First-principles data

Q: What does r²SCAN+rVV10 give for charge-compensated Pr-doped tetragonal ZrO₂ (P42/nmc) with Pr on 12.5% of cation sites and vacancies on 3.12% of O sites (stress-free, one quasi-random Zr28Pr4O62 cell)?
A: The mean Born effective charge of Pr is 4.19 e, the mean Born effective charge of Zr is 5.40 e and the mean Born effective charge of O is -2.71 e.